[WC] AuFe3 [Pm-3m]: formation energy = 0.17 eV/atom
[PBE+D3(BJ)] CInSSc [P3m1]: elastic constant C33 = 90.22 GPa, elastic constant C44 = 11.14 GPa, Poisson's ratio (Hill average) = 0.347, longitudinal speed of sound in a polycrystal = 4.671 km/s, transverse speed of sound in a polycrystal = 2.259 km/s, elastic Debye temperature = 276.4 K
[DFT-PBE] beta-NOTa, uniaxial strain ∥ [001]: -2.4%: energy relative to the unstrained cell = 7.987 meV/atom, uniaxial stress, positive in tension = -9.656 GPa
[MACE-MPA-0 (machine-learned potential)] GeSi [P-6m2], (0001) in-plane biaxial strain of +1.6%, no out-of-plane cell relaxation: energy relative to the unstrained cell = 6.636 meV/atom, mean in-plane stress, positive in tension = 2.911 GPa